Calculated properties

[DFT-PBEsol] RbCl (R3m), Cs substituting for Rb (site 1 of 2), 1 in 14: ΔE_sub = 0.0 eV
[DFT-PBEsol] tetragonal S2 Se1 Zn3 (P-4m2), bismuth at the selenium position, 1 out of 8: ΔE_sub = 2.8 eV
[r2SCAN+SOC] rocksalt ZrC (Fm-3m), cerium at the zirconium position, 1 out of 16: ΔE_sub = 2.3 eV
[r2SCAN+SOC] trigonal C4 Si1 Ta2 Zr1 (P3m1), yttrium at the zirconium position, 1 out of 4: ΔE_sub = 0.7 eV